{"compound": "AlTi3", "space_group": "P63/mmc", "system": "Re substitutional on Ti, 1 out of 18", "method": "r²SCAN", "calculated electronic gap between occupied and empty levels [eV]": 0.000}
{"compound": "C2Ge6Si5Sn3", "space_group": "P1", "system": "neutral C vacancy defect (next to 4 Si), simulation box of 32 atoms", "method": "rev-vdW-DF2", "calculated electronic gap between occupied and empty levels [eV]": 0.000}
{"compound": "Cd2MgO4Sn", "space_group": "Amm2", "system": "neutral Mg antisite on the Cd site, simulation box of 32 atoms", "method": "HSE06+D3(BJ)", "calculated electronic gap between occupied and empty levels [eV]": 1.382}
{"compound": "GeIn2MnO6", "space_group": "R3", "method": "HISS", "calculated electronic gap between occupied and empty levels [eV]": 2.887, "largest on-site spin moment [μB]": 4.372}
{"compound": "Ca5CoO6", "space_group": "C2/m", "system": "F substitutional on O (site 2 of 2), 1 out of 18", "method": "HISS", "calculated electronic gap between occupied and empty levels [eV]": 2.078, "total spin magnetic moment of the cell [μB]": 8, "largest on-site spin moment [μB]": 2.774}
{"compound": "As2In6PSb3", "space_group": "P3m1", "system": "Te substitutional on As (site 2 of 2), 1 out of 6", "method": "HSE06", "calculated electronic gap between occupied and empty levels [eV]": 0.000}
{"compound": "AgCo2GaF8", "space_group": "Cmmm", "system": "neutral H interstitial, 24-atom cell", "method": "PBEsol", "remark": "not the ground state", "calculated electronic gap between occupied and empty levels [eV]": 0.000}
{"compound": "Pb7S4Se4Sn", "space_group": "P2/m", "method": "revTPSS", "calculated electronic gap between occupied and empty levels [eV]": 0.050}